Simulation summary

DFT (r2SCAN) predicts that Na2O6TeZn2 (#20) has a theoretical bandgap of 2.73 eV.

hybrid DFT (HSE06) gives MgIn4ON4 (Cmc21) a theoretical bandgap of 0.96 eV.

hybrid DFT (HSE06) predicts that Cs2PbTe2 (#2) has a theoretical bandgap of 1.91 eV.

hybrid DFT (HSE06) predicts that Cs2RbAl2AsSe3 (Pmn21) has a theoretical bandgap of 0.42 eV.

hybrid DFT (HSE06) predicts that AsNbO5 (#85) has a theoretical bandgap of 4.74 eV.

hybrid DFT (HSE06) predicts that Ca5MgO6 (#164) has a theoretical bandgap of 5.41 eV.

hybrid DFT (HSE06) gives AgAs2YZn (#156) a theoretical bandgap of 0.92 eV.

hybrid DFT (HSE06) gives Ac3O7Ta (#63) a theoretical bandgap of 5.24 eV.

hybrid DFT (HSE06) gives NH4Cd2F5 (P21/m) a theoretical bandgap of 5.76 eV.

DFT (r2SCAN) predicts that CdMgS2 (#166) has a theoretical bandgap of 1.95 eV.

DFT (r2SCAN) predicts that BiGe6Sc3Te12 (#2) has a theoretical bandgap of 0.90 eV.

DFT (r2SCAN) gives Li2GeSe3 (Cmc21) a theoretical bandgap of 1.97 eV.